Relaxed structures from a DFT study of Na on Zn's site next to Na on Zn's site in ZnS (F-43m)

They can include metastable forms, forms that only their symmetry keeps from distorting, and reference structures, such as a clean host or a free molecule. Many lattices were held, and may come from another functional. Learned potentials proposed many of the starting structures, and made any amorphous part.

A supercell with the defect (2 Na, 108 S and 106 Zn atoms), relaxed in r2SCAN:
216
Lattice="0 16.1704 0 -16.1704 0 0 0 0 16.1704" pbc="T T T"
Zn -13.482 2.728 0.004
Zn -16.101 5.446 0.032
Zn -8.132 8.125 0.002
Zn -0.046 16.022 0.167
S -3.476 0.926 0.781
Na -3.711 3.513 1.015
S -14.849 1.334 1.339
S -9.434 1.349 1.338
S -6.704 4.07 1.292
S -9.442 6.733 1.337
S -4.029 6.724 1.334
S -14.767 12.069 1.345
S -12.131 14.826 1.346
S -6.704 14.835 1.339
S -12.108 4.037 1.379
S -1.233 4.148 1.412
S -14.771 6.81 1.39
S -12.086 9.435 1.352
S -6.748 9.417 1.358
S -1.34 9.424 1.355
S -9.423 12.143 1.351
S -4.061 12.069 1.365
S -1.275 14.549 1.427
Zn -13.49 0.003 2.683
Zn -16.144 2.742 2.691
Zn -10.778 2.689 2.71
Zn -13.464 5.404 2.702
Zn -8.106 5.42 2.676
Zn -2.508 5.536 2.706
Zn -16.124 8.13 2.719
Zn -10.768 8.079 2.709
Zn -5.377 8.068 2.682
Zn -2.685 10.747 2.715
Zn -13.422 10.754 2.713
Zn -8.085 10.784 2.696
Zn -10.784 13.481 2.693
Zn -5.379 13.45 2.684
Zn -2.526 16 2.69
Zn -8.114 16.153 2.652
Zn -16.064 13.321 2.792
Zn -5.805 3.057 3.109
S -12.13 1.338 4.042
S -1.334 1.328 4.004
S -9.411 4.037 4.039
S -3.988 4.069 4.008
S -6.73 6.723 4.034
S -9.421 9.433 4.046
S -6.736 12.135 4.041
S -9.426 14.828 4.038
S -4.034 14.835 4.009
S -6.776 1.304 4.081
S -14.785 4.046 4.072
S -12.107 6.739 4.059
S -1.29 6.823 4.128
S -4.053 9.417 4.053
S -14.785 9.454 4.08
S -12.107 12.134 4.056
S -1.347 12.072 4.092
S -14.8 14.805 4.057
Zn -13.459 2.688 5.412
Zn -8.144 2.685 5.449
Zn -2.668 2.655 5.384
Zn -16.135 5.385 5.417
Zn -10.773 5.381 5.398
Zn -5.371 5.42 5.41
Zn -13.452 8.077 5.413
Zn -8.082 8.079 5.387
Zn -2.697 8.125 5.437
Zn -16.146 10.762 5.44
Zn -10.767 10.778 5.4
Zn -5.392 10.784 5.39
Zn -13.452 13.473 5.417
Zn -8.084 13.477 5.389
Zn -2.684 13.476 5.385
Zn -16.155 16.165 5.387
Zn -10.796 16.159 5.389
Zn -5.347 16.153 5.418
S -14.826 1.344 6.741
S -4.033 1.349 6.738
S -12.116 4.039 6.746
S -6.734 4.037 6.716
S -1.347 4.028 6.722
S -9.427 6.735 6.732
S -4.032 6.733 6.747
S -12.116 9.441 6.748
S -6.741 9.433 6.726
S -9.432 12.141 6.737
S -4.046 12.143 6.728
S -6.733 14.828 6.731
S -1.348 14.827 6.73
S -9.459 1.329 6.764
S -14.801 6.739 6.76
S -1.341 9.45 6.779
S -14.812 12.138 6.759
S -12.129 14.833 6.756
Zn -13.49 0.007 8.112
Zn -2.674 0 8.104
Zn -10.812 2.686 8.116
Zn -5.405 2.688 8.083
Zn -0.004 2.688 8.106
Zn -13.475 5.368 8.11
Zn -8.093 5.381 8.078
Zn -2.684 5.367 8.101
Zn -16.154 8.085 8.102
Zn -10.782 8.076 8.087
Zn -5.405 8.079 8.072
Zn -13.466 10.783 8.102
Zn -8.095 10.777 8.071
Zn -2.693 10.814 8.098
Zn -16.169 13.49 8.094
Zn -10.787 13.479 8.091
Zn -5.389 13.481 8.089
Zn -8.084 16.159 8.1
S -6.737 1.338 9.434
S -1.357 1.348 9.445
S -14.827 4.033 9.441
S -9.441 4.039 9.42
S -4.075 4.037 9.413
S -12.127 6.736 9.432
S -6.754 6.738 9.412
S -1.344 6.743 9.409
S -14.814 9.441 9.441
S -9.443 9.441 9.42
S -4.047 9.434 9.391
S -12.135 12.144 9.439
S -6.751 12.134 9.412
S -1.346 12.153 9.449
S -14.842 14.83 9.446
S -9.451 14.833 9.434
S -4.041 14.826 9.435
S -12.156 1.355 9.461
Zn -2.69 8.097 10.744
Zn -5.408 10.754 10.727
Zn -16.147 0.041 10.819
Zn -10.808 0.007 10.795
Zn -5.378 0.002 10.795
Zn -8.107 2.688 10.764
Zn -2.699 2.728 10.787
Zn -10.805 5.368 10.78
Zn -5.397 5.404 10.768
Zn -0.026 5.373 10.789
Zn -13.483 8.072 10.788
Zn -8.108 8.077 10.757
Zn -16.165 10.79 10.783
Zn -10.797 10.783 10.771
Zn -13.485 13.498 10.79
Zn -8.112 13.472 10.756
Zn -2.692 13.498 10.805
Zn -13.548 2.662 10.853
S -9.436 1.344 12.13
S -12.136 4.033 12.132
S -6.767 4.046 12.09
S -1.437 4.123 12.061
S -14.813 6.72 12.117
S -9.455 6.739 12.106
S -4.085 6.809 12.076
S -12.136 9.441 12.119
S -1.333 9.417 12.106
S -6.775 9.454 12.09
S -14.83 12.146 12.135
S -9.454 12.138 12.117
S -4.04 12.069 12.071
S -12.141 14.83 12.146
S -6.752 14.804 12.105
S -4.035 1.334 12.154
S -14.882 1.357 12.187
S -1.366 14.858 12.176
Zn -5.386 2.742 13.449
Zn -8.112 5.385 13.439
Zn -2.727 5.446 13.406
Zn -5.414 8.13 13.429
Zn -2.693 10.743 13.446
Zn -5.487 13.321 13.368
Zn -13.514 0.041 13.451
Zn -10.801 2.688 13.479
Zn -13.485 5.373 13.502
Zn -16.157 8.058 13.462
Zn -10.798 8.085 13.459
Zn -13.479 10.79 13.47
Zn -8.135 10.762 13.45
Zn -10.789 13.49 13.473
Zn -0.017 13.478 13.493
Zn -2.862 16.023 13.522
Zn -8.082 16.165 13.459
Na -0.434 2.596 13.909
S -4.107 4.148 14.708
S -12.14 1.348 14.832
S -6.7 1.328 14.809
S -9.418 4.028 14.822
S -12.104 6.743 14.819
S -1.337 6.738 14.812
S -6.823 6.823 14.765
S -14.801 9.417 14.808
S -9.474 9.45 14.816
S -4.05 9.424 14.815
S -6.787 12.072 14.822
S -1.328 12.067 14.804
S -12.144 12.153 14.822
S -4.122 14.549 14.75
S -9.425 14.827 14.823
S -14.871 14.858 14.841
S -14.756 4.123 14.913
S -1.989 0.999 15.465
Zn -5.401 5.537 15.983
Zn -5.385 16 16.001
Zn -10.799 0 16.149
Zn -8.079 2.655 16.143
Zn -2.668 8.078 16.143
Zn -10.796 5.367 16.159
Zn -13.439 8.097 16.165
Zn -16.141 10.743 16.169
Zn -5.41 10.747 16.161
Zn -10.793 10.814 16.168
Zn -2.691 13.35 16.166
Zn -13.5 13.498 16.167
Zn -8.08 13.476 16.159
